formula  case  theory  remark  result
4H-SiC (space group P6₃mc) in which Mn replaces 2.78% of the Si atoms (1.3×10²¹ cm⁻³)  periodic array of neutral dopants, site beside 4 C (quasi-cubic), at the undoped r2SCAN lattice, second-lowest competing form, moved to the site beside 4 C (hexagonal), site symmetry 3m  r2SCAN meta-GGA  not checked against measurements  total energy relative to the favored structure with 3m site symmetry 0.65 eV; average distance from Mn to its nearest neighbors 1.914 angstrom; shortest bond length around Mn 1.910 angstrom; largest distance from Mn to a nearest neighbor 1.925 angstrom; off-centre displacement of manganese 0.00 angstrom; magnetic moment per impurity atom 1 Bohr magnetons
InGaZnO4:W (R3m) at a doping concentration of 4.9×10²⁰ cm⁻³ (4% of Zn replaced)  crystal with Ga and Zn in separate layers, periodic array of neutral dopants, at the undoped r2SCAN lattice, a competing form, site symmetry m  r2SCAN meta-GGA  not checked against measurements  total energy relative to the favored structure with 3m site symmetry 0.76 eV; average distance from W to its nearest neighbors 1.980 angstrom; shortest bond length around W 1.817 angstrom; largest distance from W to a nearest neighbor 2.182 angstrom; off-centre displacement of tungsten 0.19 angstrom